DFT results

We ran GGA-PBE on HgLiMg₂ (Fm-3m, No. 225) and found that its atomic volume is 20 Å3/atom.
When Ag₂CoCu (P-6m2, No. 187) (+1% (0001) biaxial strain) is calculated with GGA-PBE, the atomic volume is 15 Å3/atom.